Q: What does r²SCAN give for Zn3N4Se in Pmn21?
A: The volume per atom is 11.5 Å³/atom.

Task: estimate the rev-vdW-DF2 result for NdRhCl in P-3m1 (without spin polarization).
Answer: volume per atom 25.6 Å³/atom